First-principles data

compound & symmetry & case & method & remark & largest spin moment on one atom [μB] \\
\hline
VS2N3Br2 & P-1 & neutral S-on-N antisite (site 2 of 3), 32-atom cell & r2SCAN+D3(BJ) & doubtful: differences from other cells or methods may come from unequal k-meshes, smearings or other settings & 0.947 \\
Rb$_2$PuCl$_6$ & P$\bar{3}$m1, no. 164 & - & HSE06 hybrid DFT & - & 3.961 \\